Calculated properties

Task: estimate the r²SCAN result for NSb$_2$Ti$_4$ (I4/mmm).
Answer: (ρλ)_max (worst transport axis) 45.1 ×10⁻¹⁶ Ω m² and spin polarization of the current 12 %

Task: estimate the r²SCAN result for Zr9Cu2P4 (P4/mbm).
Answer: (ρλ)_max (worst transport axis) 29.9 ×10⁻¹⁶ Ω m²

Q: What does r²SCAN give for Sr2Pd3Au4 (Fmmm)?
A: The (ρλ)_max (worst transport axis) is 26.1 ×10⁻¹⁶ Ω m².

Q: What does r²SCAN give for YbC6 (P63/mmc)?
A: The (ρλ)_max (worst transport axis) is 20.5 ×10⁻¹⁶ Ω m².

Task: estimate the r²SCAN result for intermetallic Sc$_2$CoNi (P4/mmm).
Answer: (ρλ)_max (worst transport axis) 13.1 ×10⁻¹⁶ Ω m² and spin polarization of the current 60 %

Q: What does r²SCAN give for intermetallic La$_3$Pd$_2$Au$_3$ (Cmcm)?
A: The (ρλ)_max (worst transport axis) is 48.1 ×10⁻¹⁶ Ω m².

Task: estimate the r²SCAN result for intermetallic V$_2$Rh$_9$Al (P4/mmm).
Answer: (ρλ)_max (worst transport axis) 15.7 ×10⁻¹⁶ Ω m²

Q: What does r²SCAN give for BLaNPd (P4/nmm)?
A: The (ρλ)_max (worst transport axis) is 15.2 ×10⁻¹⁶ Ω m².

Task: estimate the r²SCAN result for Ti2PdPt (P4/mmm).
Answer: (ρλ)_max (worst transport axis) 10.8 ×10⁻¹⁶ Ω m²

Task: estimate the r²SCAN result for BaMg2In2 (P4/nmm).
Answer: (ρλ)_max (worst transport axis) 22.6 ×10⁻¹⁶ Ω m²

Task: estimate the r²SCAN result for intermetallic Sc$_4$ZnGa$_3$ (Pmm2).
Answer: (ρλ)_max (worst transport axis) 35.7 ×10⁻¹⁶ Ω m² and spin polarization of the current 16 %

Q: What does r²SCAN give for yttrium copper nitride (Y$_6$Cu$_2$N) (P2$_1$/c)?
A: The (ρλ)_max (worst transport axis) is 48.4 ×10⁻¹⁶ Ω m².

Task: estimate the r²SCAN result for strontium niobium oxide (SrNbO$_3$) (Imma).
Answer: (ρλ)_max (worst transport axis) 14.9 ×10⁻¹⁶ Ω m²

Q: What does r²SCAN give for calcium rhodium aluminum phosphide (Ca$_2$Rh$_5$AlP$_2$) (P4/mbm)?
A: The (ρλ)_max (worst transport axis) is 61.7 ×10⁻¹⁶ Ω m².

Q: What does r²SCAN give for intermetallic URhAl (P$\bar{6}$2m)?
A: The (ρλ)_max (worst transport axis) is 47.9 ×10⁻¹⁶ Ω m².

Task: estimate the r²SCAN result for MgIrP (Pnma).
Answer: (ρλ)_max (worst transport axis) 30.0 ×10⁻¹⁶ Ω m²

Task: estimate the r²SCAN result for intermetallic CaScSn$_2$ (Amm2).
Answer: (ρλ)_max (worst transport axis) 46.6 ×10⁻¹⁶ Ω m²

Q: What does r²SCAN give for intermetallic MgPd$_9$Al$_2$ (P4/mmm)?
A: The (ρλ)_max (worst transport axis) is 10.8 ×10⁻¹⁶ Ω m².

Q: What does r²SCAN give for calcium yttrium copper germanide (CaYCu$_2$Ge$_2$) (P$\bar{3}$m1)?
A: The (ρλ)_max (worst transport axis) is 101 ×10⁻¹⁶ Ω m².

Task: estimate the r²SCAN result for intermetallic Mn$_2$Rh$_3$In (Cmmm).
Answer: (ρλ)_max (worst transport axis) 50.7 ×10⁻¹⁶ Ω m²

Q: What does r²SCAN give for intermetallic Ta$_2$Ru$_3$Pt$_3$ (Pmmm)?
A: The (ρλ)_max (worst transport axis) is 21.6 ×10⁻¹⁶ Ω m².

Q: What does r²SCAN give for intermetallic Ca$_2$Pd$_3$PtSn$_4$ (P$\bar{4}$m2)?
A: The (ρλ)_max (worst transport axis) is 37.5 ×10⁻¹⁶ Ω m².

Q: What does r²SCAN give for intermetallic Ti$_8$TaNb$_2$ (C2/m)?
A: The (ρλ)_max (worst transport axis) is 16.3 ×10⁻¹⁶ Ω m² and the spin polarization of the current is 3 %.

Task: estimate the r2SCAN+rVV10 result for Sr2GaBiAs (P21/m).
Answer: (ρλ)_max (worst transport axis) 431 ×10⁻¹⁶ Ω m²

Q: What does r²SCAN give for intermetallic RuZn$_5$ (Immm)?
A: The (ρλ)_max (worst transport axis) is 36.2 ×10⁻¹⁶ Ω m².

Task: estimate the r²SCAN result for ZrPd6Si4 (P-6m2).
Answer: (ρλ)_max (worst transport axis) 29.1 ×10⁻¹⁶ Ω m²

Task: estimate the r²SCAN result for HfZrTiNi2Pd2As4 (Pm).
Answer: (ρλ)_max (worst transport axis) 116 ×10⁻¹⁶ Ω m²

Task: estimate the r²SCAN result for CaGaSn2 (P4/mmm).
Answer: (ρλ)_max (worst transport axis) 13.3 ×10⁻¹⁶ Ω m²

Task: estimate the r²SCAN result for intermetallic BaAu$_3$In$_3$ (Pmmn).
Answer: (ρλ)_max (worst transport axis) 27.8 ×10⁻¹⁶ Ω m²

Q: What does r²SCAN give for calcium lanthanum palladium boride (CaLaPd$_8$B$_2$) (P6/mmm)?
A: The (ρλ)_max (worst transport axis) is 21.9 ×10⁻¹⁶ Ω m².

Task: estimate the r²SCAN result for calcium iridium silicide (Ca$_3$Ir$_2$Si$_3$) (Pnma).
Answer: (ρλ)_max (worst transport axis) 50.6 ×10⁻¹⁶ Ω m²

Q: What does r²SCAN give for WNiP8 (P-31c)?
A: The (ρλ)_max (worst transport axis) is 63.9 ×10⁻¹⁶ Ω m².